Simulation summary

## bare Mo(110) vs. a-SiO2 (4.1 OH/nm²), initial uptake of MoCl5 after the inhibitor p-toluidine (100 Pa; a full layer wherever it stays), gas-phase precursor at a pressure of 10 Pa
transition-state theory on rev-vdW-DF2//r²SCAN+rVV10 (no better than guessing on published processes) results
remark: this method missed its lab check on sticking probabilities; first steps on ideal surfaces, not a film's selectivity; one patch of a glass that a learned potential made; the slab has a lower form; this approach missed its lab check on selectivity; uptake on Mo(110) may be too high; uptake on SiO2 may be too low
log10 of the ratio of the uptake rate on Mo(110) to that on SiO2 at 250 °C: 2.0
log10 of the ratio of the uptake rate on Mo(110) to that on SiO2 at 400 °C: 2.5